Computed values

1. wurtzite AlN (P63mc), Ca on Al's site, charge -1, atom: Al with 4 N at 1.82 to 1.91 Å, 3.2 Å from the defect: r²SCAN ΔSCF (remark: such values missed their lab check, which had only other elements) Al 2p core-level shift (CLS) referenced to the ideal bulk crystal -0.69 eV, Al 2p BE shift due to initial-state effects, relative to the perfect lattice -0.67 eV, screening contribution to the Al 2p binding-energy shift with respect to the pristine crystal -0.02 eV
2. sapphire (Al₂O₃), oxygen divacancy, charge 0, atom: Al with 4 O at 1.87 to 2.06 Å, 1.7 Å from the defect: HSE06 ΔSCF on r²SCAN geometries (remark: such values missed their lab check, which had only other elements) Al 2p core-level shift (CLS) referenced to the ideal bulk crystal -0.83 eV
3. amorphous SiO₂ capped with amorphous Al₂O₃, Al atom (bonded to 4 O at 1.75 to 1.81 Å; 4.8 Å into the amorphous Al2O3 from the interface) in a stack: r²SCAN ΔSCF on HSE06 geometries (remark: atoms' shifts narrowly missed their lab check; one small model of the interface; the frozen core made Al's shifts 12% off in test molecules) core-level shift (CLS) of Al 2p from its mean binding energy at interior sites of the amorphous Al₂O₃ 0.32 eV